HSE06@PBE predicts that Mo₂W₂Se₃Te₅ (P3m1) ((0001) biaxial strain, ε = +0.8%) (remark: doubtful: the step to a band edge, which was taken from another method's bands, may not hold here) has a theoretical minimum vertical band gap of 0.716 eV. LDA predicts that Al₃PAs₂ (Imm2) (-1% strain applied along the [010] axis) has a theoretical minimum vertical band gap of 1.594 eV. HSE06 predicts that PbHg2ZnTe4 (Pmm2) (-0.5% biaxial strain in the (001) plane) has a theoretical minimum vertical band gap of 1.267 eV. r²SCAN predicts that a sheet of TiSn2S3Se3 (+0.5% uniaxial strain along a shortest lattice vector) has a theoretical minimum vertical band gap of 0.878 eV. PBE0@PBE gives LiBaTeF (P4/nmm) a theoretical minimum vertical band gap of 4.057 eV. HSE06@PBE gives Zn₆S₅Se (P3m1) a theoretical minimum vertical band gap of 2.758 eV. As measured, unstrained Nb2O5 (orthorhombic, Pbam) has a band gap of 3.5 eV. r²SCAN predicts that Nb₂O₅ (Pmmn) ((010) biaxial strain, ε = +1.5%) has a theoretical minimum vertical band gap of 3.452 eV. LDA predicts that In3Ga3WO12 (R3) (-1% biaxial strain in the (0001) plane) has a theoretical minimum vertical band gap of 2.042 eV. HSE06@PBE predicts that a two-dimensional structure of WMoSe₄ has a theoretical minimum vertical band gap of 2.134 eV. PBE+D3(BJ) predicts that Cd4SSe2Te (P3m1) (remark: doubtful: the gap is so narrow that the bands may be crossed or inverted) has a theoretical minimum vertical band gap of 0.057 eV. GW (G0W0 from PBE) gives AlGaN₂ (P3m1) ((0001) biaxial strain, ε = +3%) a theoretical minimum vertical band gap of 3.736 eV. LDA predicts that Sn₅MgO₆ (Cm) has a theoretical minimum vertical band gap of 1.282 eV.